Computed values

According to transition-state theory on ωB97M-V//r2SCAN+rVV10, the reaction SiH4(g) → SiH3* + H* (dissociative adsorption; SiH3 goes to the Sb atom and H to the Al atom) at two bonded surface atoms (bare Al and bare Sb) on clean (110) surface of AlSb (surface cell area 1.61 nm²) (remark: r2SCAN+rVV10 missed its lab check on barriers) has a base-10 logarithm of the per-site rate (s⁻¹, per free site) of barrier crossing from the gas at 1 Torr and 400 °C of -3.7, a base-10 logarithm of the per-site rate (s⁻¹, per free site) of barrier crossing from the gas at 1 Torr and 550 °C of -2.4, a base-10 logarithm of the per-site rate (s⁻¹, per free site) of barrier crossing from the gas at 1 Torr and 700 °C of -1.5, a log10 of the rate constant in s⁻¹ from the adsorbed state at 400 °C of 2.6, a log10 of the rate constant in s⁻¹ from the adsorbed state at 550 °C of 4.3 and a log10 of the rate constant in s⁻¹ from the adsorbed state at 700 °C of 5.5.

According to HSE06 on r2SCAN geometries, a Ga atom (bonded to 4 O; 3.80 Å from the defect) at interstitial H (charge -1; as H on metal; nearest metals Zn at 1.6 Å, Zn at 1.8 Å, Zn at 2.6 Å, Ga at 2.9 Å and Ga at 3.4 Å) in In-Ga-Zn oxide (amorphous, 1:3:6 metal atomic ratio) (remark: such values missed their lab check; a learned potential made the glass; usually not the lowest form at this charge; includes a lasting rearrangement of the glass) has a ⁷¹Ga C_Q of 14.4 MHz.

At the HSE06-D3(BJ)//r2SCAN+rVV10 level, the etch step NF3(g) → F (on 1 Mg) + NF2 (on 3 Mg and 1 O), with the surface's O-Mg and Mg-O parted (NF3 breaking its N-F bond) on uncovered MgO (100) crystal face (1.41 nm² supercell) shows a calculated pre-reaction bandgap of the thin slab with surface states of 4.86 eV, a highest occupied level of the slab relative to the vacuum level before reaction of -6.12 eV, a LUMO level of the slab before the etch step (E_vac = 0) of -1.26 eV, a calculated E_gap (thin slab, incl. surface states, TS) of 2.96 eV and a calculated band gap of the thin slab with adsorbed products, including surface states of 4.56 eV.

According to PBEsol, interstitial H at the metastable form of the coincidence interface of RuAl(110) with O-terminated α-quartz SiO2(0001) (one impurity atom per 1.26 nm², near-coincidence match of 10:6 surface cells, in-plane rotation 0°, misfit accommodated by straining SiO2 1.1% and -1%) (remark: the same calculation in r2SCAN missed its lab check; an idealized interface, with no sites tried inside the SiO2; the partner has distorted; the clean interface may be only metastable; the interface was relaxed in a higher electronic state; the fracture surfaces are metastable; the conductor would break within itself first; the bare oxygen-rich face may have a lower form) has a ΔW_sep per solute atom (Rice-Wang), solute on the RuAl fracture surface, negative for embrittlement of -0.09 eV.

According to RPBE on rescaled r2SCAN geometries, helium interstitial migration in IrO2 (space group #136) (remark: not checked against measurements) has a classical energy barrier to three-dimensional migration (no ZPE) of 1.49 eV and a ZPE-corrected 3D migration barrier (ZPE from r2SCAN) of 1.52 eV.

At the PBE0-D3(BJ)/SMD//B3LYP-D4 with 12 explicit outer waters level, the aqueous equilibrium [Cr(H2O)6]³⁺ + C10H12N2O8⁴⁻ ⇌ [Cr(C10H12N2O8)]⁻ + 6 H2O (ligand, in any protonation state: ethylenediaminetetraacetate) (remark: the same calculation in ωB97M-V/SMD missed its lab check; the method's mean absolute error on like measurements is 3.3 log units) shows a log10 of the association constant at 25 °C of 39.0.

According to RPBE, a single silver atom on the (100) face of iron has a ΔEex (exchange with a surface atom) of 0.636 eV.

According to r2SCAN molecular dynamics, one impact of a neutral 5 eV Cl atom on a-SiO2 surface at a free OH coverage of 1.4 per nm² (incident along the normal, aimed at a point 0.1 Å from the highest Si atom, on a line that passes 1.28 Å from O at the top and 1.96 Å from H 0.1 Å above the top, slab at 0 K) (remark: not checked against measurements; the total energy wasn't well conserved; one trajectory, not a mean; a learned potential made the glass) has a Cl kinetic energy after reflection of 0.13 eV and an E_f/Ei of the scattered Cl of 2.7 %.

According to optB88-vdW//rev-vdW-DF2, the reaction Ni(iPr-dad)2* → Ni(CH3CH(CH3)NCHCHNC(CH3)CH3)(iPr-dad)* + H* on Al-terminated Ni2Al3(10-11) (iPr-dad: 1,4-diisopropyl-1,4-diazabutadiene) (remark: the same calculation in rev-vdW-DF2 missed its lab check; a reactant or product has no intact minimum) has an activation barrier relative to the adsorbed reactant of 1.02 eV and a transition-state energy relative to the gas-phase reactant of -1.75 eV.

At the binary-encounter-Bethe (BEB) theory on G0W0 levels//ωB97X-D3(BJ) level, gaseous Mo(SiH3)F5 (name: pentafluoro(silyl)molybdenum) (remark: not checked against measurements) shows a total electron ionization cross section at 100 eV of 14.2 Å², a total electron ionization cross section at 200 eV of 12.5 Å², a total electron ionization cross section at 500 eV of 7.99 Å² and a total electron ionization cross section at 1000 eV of 5.03 Å².

According to transition-state theory on RPBE//r2SCAN+rVV10, the reaction BCl3 → BCl2* + Cl* (dissociative adsorption) on bare Ta(110) (1.23 nm² cell) (remark: r2SCAN+rVV10 missed its lab check on barriers) has a log10 of the rate constant in s⁻¹ from the adsorbed state at 100 °C of 11.4 and a log10 of the rate constant in s⁻¹ from the adsorbed state at 200 °C of 11.7.

At the PBEsol level, VN (space group #225) (tensile axis ∥ [100], all other σij = 0) (remark: not checked against measurements; in r2SCAN the structure is unstable, or nearly so, even before it's strained; earlier instabilities weren't tested) shows a critical engineering strain εc at peak tensile stress of 15 %.

According to r2SCAN on r2SCAN+rVV10 geometries, the reaction P=O + H2 → P(H)-OH of one molecule with one P=O bond in phosphosilicate glass (P/Si molar ratio 0.125, simulated as Si32P4O74) (attack on P at one representative 1.45 Å double bond whose O is attached to 1 P, with P–O distances of 1.45, 1.57, 1.58 and 1.58 Å around the attacked atom) (remark: not checked against measurements; the glass is a bond-switching model) has an energy of the molecular precursor state relative to the gas-phase molecule plus the empty glass of -0.02 eV.

At the r2SCAN level, interstitial H in amorphous In-Al-Zn oxide (In:Al:Zn = 3:1:2) (mean over O sites bonded to 2 In + 1 Al) (remark: a learned potential made the glass; not checked against measurements) shows an energy relative to the average O site, charge +1 of 0.14 eV.

At the HSE06 on r2SCAN geometries level, an O atom (bonded to 4 Zn; 3.70 Å from the defect) at an O vacancy holding two H (charge +2; as one H on metal and a hydroxyl; the missing O was bonded to 1 Ga and 3 Zn; nearest metals Ga at 1.7 Å, Zn at 2.1 Å, Zn at 2.1 Å, Zn at 2.3 Å and Zn at 3.4 Å) in amorphous gallium zinc oxide with an atomic Ga:Zn ratio of 1:5 (remark: such values missed their lab check; a learned potential made the glass; the sign means little, as η is near 1) shows a ¹⁷O NMR quadrupolar coupling parameter C_Q of -1.41 MHz.

According to RPBE//rev-vdW-DF2, TiF4(ads) → TiF3(ads) + F(ads) on TiSi2(111) (C54 phase, Si termination, H precoverage 17.6 nm⁻²) (1.36 nm² surface supercell) (remark: the layer has a lower arrangement that the search missed; the surface itself rearranges; the layer rearranges into a higher form than its reference, and a lower one may exist; the search may have missed a lower arrangement of the layer; may include a further rebuilding of the surface) has a transition-state energy relative to the gas-phase reactant of 1.37 eV and a ΔEa,app (covered − clean), with gas-phase reference states of 0.70 eV.

According to binary-encounter-Bethe (BEB) theory on Hartree-Fock orbitals with an ωB97M-V threshold, gaseous AlH(NMe3) (name: hydrido(trimethylamine)aluminium) (remark: this method missed its lab check) has a maximum total electron ionization cross section σ_max of 14.8 Å².

At the r2SCAN+rVV10 level, an F atom (bonded to B) of intact adsorbed BF3 on β-Si3N4 (0001) with surface densities of 6.0 nm⁻² for OH and 6.0 nm⁻² for NH (surface coverage 0.67 nm⁻²) (remark: the surface is metastable, as it has a lower form; a bond of the surface opens) shows an interatomic distance between bonded F and B atoms of 1.36 Å and a height z (z = 0 at the top heavy atom of the adsorbate-free surface) of 2.2 Å.

According to ωB97M-V//ωB97X-D3(BJ), the gas-phase dissociation Co(CF3)(CO)3⁻ → Co(CO)3⁻ + CF3 (remark: not checked against measurements; far from the other functionals; the double hybrid and the other functionals disagree) has a dissociation energy D_0 of 2.96 eV.

According to harmonic transition-state theory on rev-vdW-DF2, the reaction hfac* + NH3* → Hhfac* + NH2* on Rh(100) (Hhfac: hexafluoroacetylacetone (enol), hfac: hexafluoroacetylacetonate) (remark: this method missed its lab check on barriers; a lower minimum lies just before the saddle) has a base-10 logarithm of the per-site forward rate constant in s⁻¹ at 200 °C and unit coverages of 4.5, a base-10 logarithm of the per-site forward rate constant in s⁻¹ at 300 °C and unit coverages of 5.6 and a base-10 logarithm of the per-site forward rate constant in s⁻¹ at 400 °C and unit coverages of 6.4.

At the r2SCAN molecular dynamics level, one impact of a neutral 25 eV Ar atom on monoclinic-phase HfO2(-111) without adsorbates (at 30° polar incidence onto a 0 K slab, trajectory passing 1.97 Å from O 1.0 Å below the top and 0.48 Å from Hf 1.5 Å below the top, depths measured from the host's highest atom, positive downward, negative above) (remark: one trajectory, not a mean) shows a depth of the impinging particle after 1.2 fs of simulation time of -3.20 Å, a depth of the impinging particle after 7.1 fs of simulation time of -2.64 Å, a depth of the impinging particle after 13 fs of simulation time of -2.08 Å, a depth of the impinging particle after 18.9 fs of simulation time of -1.52 Å, a depth of the impinging particle after 24.9 fs of simulation time of -0.96 Å and a depth of the impinging particle after 30.9 fs of simulation time of -0.44 Å.

According to ωB97X-D3(BJ), the first-order saddle point on the gas-phase protolysis pathway from SiHFI2 + HF to SiF2I2 + H2 (on the singlet surface) has an absolute value of the imaginary frequency of 1102 1/cm, a silicon–hydrogen interatomic distance for the additional bond joining the reactants of 1.78 Å, a Si-H Mayer bond order (extra bond between the reactants) of 0.21 and a sum of Hirshfeld charges on the atoms of the first reactant of 0.03 e.

According to rev-vdW-DF2//r2SCAN+rVV10, the reaction OH(surface) + 1/2 Br2(g) → Br(surface) + 1/2 O2(g) + 1/2 H2(g) on OH/H-terminated GaN(10-10) (OH on every top Ga, H on every top N) with 1.0 OH nm⁻² exchanged for Br (surface unit cell of 0.99 nm²) (remark: not checked against measurements) has an avg. reaction energy, zero to current coverage of 1.33 eV.

At the r2SCAN on r2SCAN+rVV10 geometries level, a C atom (bonded to 3 C) of intact adsorbed Pt(MeCp)Me3 on clean Si(100)-p(2×2) with buckled dimers (surface coverage 0.85 nm⁻²) (remark: partly dissociated, with a bond stretched by over 18%; at best metastable, as a reacted form is lower; less sure, as electrons probably drifted into a level that the hole pulls down) shows a change in adsorbate Bader electron population from the ground state to the core-hole state (overestimates electron transfer) of 0.28.